DFT results

## Cd₇ZnTe₈ (cadmium zinc telluride) (P3m1)
Stillinger-Weber (force field) results
G_Hill: 19.93 GPa
VRH-averaged elastic modulus E: 51.98 GPa
c11: 73.92 GPa
c12: 32.17 GPa
c13: 28.04 GPa
c33: 73.75 GPa